DFT results

tetragonal ordered Hf₀.₂₅Zr₀.₇₅O₂ [I-42m, no. 121]; DFT-PBEsol; CBM effective mass: 0.79 m0
rhombohedral LaSr₄ [R-3m, no. 166]; DFT (r2SCAN); E_form: 0.09 eV/atom